Task: estimate the r²SCAN+SOC result for NbMoAs2 [Pc, #7].
Answer: near-Fermi-level density of states (DOS, window half-width ≈ 0.4 eV) 0.493 states/eV per atom

Task: estimate the HSE result for a Ni3AuSb8(0001) slab [R-3, #148] (7.3 Å film).
Answer: calculated E_g 0.00 eV

Q: What does PET-OMAD-S (machine-learned potential) give for the neutral Hf vacancy in HfTi5C3 [C2/m, #12] (36-atom cell, from the pure elements)?
A: The defect formation energy is 4.71 eV.

Q: What does HSE give for a L12 AgCu3(1 1 1) slab [Pm-3m, #221] (6.4 Å film)?
A: The calculated E_g is 0.00 eV.

Task: estimate the HSE result for Sc substituting for Zr (site 4 of 6) in Zr10IrSb5 [C2] (1 in 20).
Answer: substitution energy -0.10 eV

Q: What does GGA-PBEsol give for a neutral Te vacancy (site 3 of 5) in a sheet of Bi2Sb2STe5 (20-atom cell, from the pure elements)?
A: The defect formation energy is 1.11 eV.

Task: estimate the r²SCAN+D3(BJ) result for a sheet of Hf3TiS6Se2 [Cm] (1 layer).
Answer: energy of cleavage 0.34 J/m2

Task: estimate the r²SCAN result for substitutional As on the Pd site in FeSi-type PdAl (1 in 16) (remark: doubtful).
Answer: substitution energy 2.78 eV